Task: estimate the rev-vdW-DF2 result for the surface reaction AlH₃Cl_ads → AlH₂Cl_ads + H_ads on Al₃Sc(111), Al/Sc termination (remark: this method missed its lab check; the saddle has no imaginary mode on a rigid slab; the saddle is mainly another motion than the bond's breaking).
Answer: forward barrier Ea,fwd, referenced to the adsorbed reactant 0.00 eV

Q: What does r2SCAN+rVV10//PBE0-D3(BJ) give for the gas-phase reaction Al(CH3CH(CH2)CH3)2(CH2CHCH2) → Al(CH3CH(CH2)CH3)(CH2CHCH2)(CH3) + CH3CHCH2 (remark: the same calculation in ωB97M-V missed its lab check on main-group barriers; a bond opens before this saddle, over an unknown barrier)?
A: The ΔH‡_298 (single step) is 137.5 kJ/mol.

Q: What does ωB97M-V/SMD//B3LYP-D4 with no outer waters give for the aqueous conversion of [Zn(C3H4N2)2(H2O)4]²⁺ (octahedral, singlet, ligand bound by 2 ring N, protonated at ring N ×2) to [Zn(C3H4N2)2(H2O)2]²⁺ (tetrahedral, singlet, ligand bound by 2 ring N, protonated at ring N ×2) (balanced by liquid water; ligand, in any protonation state: pyrazole) (remark: not checked against measurements)?
A: The standard-state Gibbs free energy change (25 °C) is 9.8 kJ/mol.

Q: What does r2SCAN-D4//PBE0-D3(BJ) give for the gas-phase reaction GaH2(CF3) → GaH + CHF3 (remark: not checked against measurements)?
A: The reaction enthalpy at 298 K is 49.4 kJ/mol.